HSE06 ΔSCF on r2SCAN geometries run on amorphous InGaZnO4 with a low mass density of 5.53 g cm⁻³, O atom (neighbours Ga at 1.77 Å (which has 3 O), In at 2.18 Å (5 O), In at 2.21 Å (5 O); 2.66 Å from the defect) at an O vacancy (charge +2; the missing O was bonded to 1 In, 1 Ga and 2 Zn; nearest metals Ga at 2.4 Å, In at 2.5 Å, Zn at 2.5 Å, Zn at 2.8 Å and Ga at 3.2 Å) (remark: not checked against measurements; a learned potential made the glass; without the cell's charged background, about 0.2 eV higher per unit of positive charge) finished: core-level O 1s binding-energy shift (relative to its element's mean in the defect-free film) = 0.40 eV